DFT results

[rev-vdW-DF2] hexagonal WTaTe4 [No. 187], neutral missing W atom (VW), 24-atom host supercell, chemical potentials taken from the elemental phases: formation energy E_f = 2.26 eV
[GGA-PBEsol] body-centered cubic K, neutral interstitial K (K_i), 32-atom host supercell, chemical potentials taken from the elemental phases: formation energy E_f = 0.55 eV
[r²SCAN] HfTi2NbSi8 [Pm], neutral Si vacancy (site 1 of 8), 24-atom cell, from the pure elements: formation energy E_f = 0.32 eV
[GGA-PBEsol] cubic Zr3HfN4 [No. 221], neutral missing Zr atom (VZr), 32-atom host supercell, chemical potentials taken from the elemental phases: formation energy E_f = 3.42 eV
[MACE-MPA-0 (machine-learned potential)] triclinic Al7Ni [No. 2], neutral missing Al atom (VAl) (next to 11 Al and 1 Ni), in the nickel-rich limit, using a cell of 32 atoms: formation energy E_f = 0.24 eV
[PET-OMat-S (machine-learned potential)] tetragonal Mo2W3 [No. 139], neutral antisite Mo on the W sublattice (MoW) (next to 8 W), in the tungsten-rich limit, using a cell of 25 atoms: formation energy E_f = -0.02 eV
[SevenNet-l3i5 (machine-learned potential)] GaAlSb2 [P3m1], neutral Sb-on-Ga antisite (site 2 of 3), 36-atom cell, from the pure elements: formation energy E_f = 1.12 eV
[LDA] monoclinic CuP2 [No. 14], neutral missing P atom (VP) (5-fold site), in the phosphorus-rich limit, using a cell of 24 atoms (remark: doubtful: it includes the strain energy of another functional's geometry): formation energy E_f = 2.64 eV
[SevenNet-0 (machine-learned potential)] trigonal SnSi2C3 [No. 156], neutral antisite C on the Si sublattice (CSi) (site 2 of 2), 54-atom host supercell, chemical potentials taken from the elemental phases: formation energy E_f = 4.80 eV
[PET-OMat-S (machine-learned potential)] triclinic Ti6CN5 [No. 2], neutral missing Ti atom (VTi) (next to 2 C and 4 N), 24-atom host supercell, chemical potentials taken from the elemental phases: formation energy E_f = 4.42 eV
[LDA] rhombohedral NbAlMg2O6 [No. 146], neutral missing O atom (VO) (site 2 of 2), 40-atom host supercell, chemical potentials taken from the elemental phases: formation energy E_f = 7.19 eV
[GGA-PBEsol] Ge4Si [C2/m], neutral Si-on-Ge antisite (site 4 of 4), 30-atom cell, Si-rich (remark: doubtful: it includes the strain energy of another functional's geometry): formation energy E_f = 0.11 eV
[r²SCAN] Pd2Si [P31m], neutral Pd-on-Si antisite (site 2 of 2), 27-atom cell, Si-rich (remark: doubtful: it includes the strain energy of another functional's geometry): formation energy E_f = 5.22 eV
[LAK] Heusler LiPd2Ge [Fm-3m], neutral Pd vacancy, 32-atom cell, from the pure elements (remark: doubtful: it includes the strain energy of another functional's geometry): formation energy E_f = 0.48 eV
[LDA] trigonal Bi3TeSe2 [No. 156], neutral antisite Se on the Bi sublattice (SeBi) (site 6 of 6), 36-atom host supercell, chemical potentials taken from the elemental phases: formation energy E_f = 1.83 eV
[MACE-MPA-0 (machine-learned potential)] monoclinic Ag2Au [No. 8], neutral missing Ag atom (VAg) (site 2 of 8), in the gold-rich limit, using a cell of 36 atoms: formation energy E_f = 0.63 eV
[r²SCAN] rhombohedral SrSi2 [No. 166], neutral missing Si atom (VSi), in the silicon-rich limit, using a cell of 36 atoms (remark: doubtful: it includes the strain energy of another functional's geometry): formation energy E_f = 2.69 eV
[vdW-DF-cx] trigonal PtSnS2Se2 [No. 156], neutral missing Se atom (VSe) (next to 3 Sn), 24-atom host supercell, chemical potentials taken from the elemental phases (remark: doubtful: it includes the strain energy of another functional's geometry): formation energy E_f = 1.22 eV
[GGA-PBEsol] rhombohedral PtRh5B6 [No. 155], neutral missing Rh atom (VRh) (site 1 of 2), 24-atom host supercell, chemical potentials taken from the elemental phases: formation energy E_f = 2.86 eV
[MACE-MPA-0 (machine-learned potential)] triclinic Li4SiO4 [No. 2], neutral missing O atom (VO) (site 2 of 4), 54-atom host supercell, chemical potentials taken from the elemental phases: formation energy E_f = 6.15 eV
[LDA] GeSb2Se4, neutral Se vacancy (site 2 of 4) in a sheet, 28-atom cell, from the pure elements (remark: doubtful: it includes the strain energy of another functional's geometry): formation energy E_f = 1.74 eV
[GGA-PBE] WMoS4 [P-3m1], neutral Mo interstitial, 48-atom cell, from the pure elements (remark: doubtful: it includes the strain energy of another functional's geometry): formation energy E_f = 2.88 eV
[GGA-PBEsol] AlN, neutral missing Al atom (VAl), in the aluminum-rich limit, using a cell of 36 atoms: formation energy E_f = 9.63 eV
[r²SCAN] monoclinic SnZnPd2La2 [No. 7], neutral antisite Pd on the Sn sublattice (PdSn), 24-atom host supercell, chemical potentials taken from the elemental phases (remark: doubtful: it includes the strain energy of another functional's geometry): formation energy E_f = 0.00 eV
[GGA-PBE] α-PbO [P4/nmm], neutral O vacancy, 32-atom cell, Pb-rich (remark: doubtful: it includes the strain energy of another functional's geometry): formation energy E_f = 1.06 eV
[r²SCAN] orthorhombic AlIn2N3 [No. 36], neutral missing N atom (VN) (next to 2 Al and 2 In), 24-atom host supercell, chemical potentials taken from the elemental phases (remark: doubtful: it includes the strain energy of another functional's geometry): formation energy E_f = 3.52 eV
[MACE-MPA-0+D3(BJ) (machine-learned potential)] α-Bi2SeO5, neutral interstitial O (O_i), 32-atom host supercell, chemical potentials taken from the elemental phases: formation energy E_f = -0.61 eV
[PET-MAD-S 1.6 (machine-learned potential)] trigonal Ta2Mo2CN3 [No. 156], neutral missing Ta atom (VTa) (next to 6 N), 32-atom host supercell, chemical potentials taken from the elemental phases: formation energy E_f = 3.08 eV
[PET-OMat-S (machine-learned potential)] InGa3N4 [P3m1], neutral In vacancy, 32-atom cell, from the pure elements: formation energy E_f = 5.32 eV
[GGA-PBE] trigonal AlIn2P3 [No. 156], neutral F interstitial (F_i), 24-atom host supercell, chemical potentials taken from the elemental phases: formation energy E_f = -2.33 eV
[vdW-DF-cx] paraelectric SbSI [No. 62], neutral missing S atom (VS), 24-atom host supercell, chemical potentials taken from the elemental phases (remark: doubtful: it includes the strain energy of another functional's geometry): formation energy E_f = 1.64 eV
[GGA-PBEsol] trigonal NbTaCN [No. 156], neutral missing Ta atom (VTa), 36-atom host supercell, chemical potentials taken from the elemental phases: formation energy E_f = 2.56 eV